Computed values

* Bi0.25Gd0.75VO4 in I41/amd, random alloy: r2SCAN site-averaged size of the atomic-sphere spin moment on gadolinium 6.88 Bohr magnetons
* Ti3VO7 in P1, random alloy: r²SCAN+U site-averaged size of the atomic-sphere spin moment on titanium 0.21 Bohr magnetons, site-averaged size of the atomic-sphere spin moment on vanadium 1.63 Bohr magnetons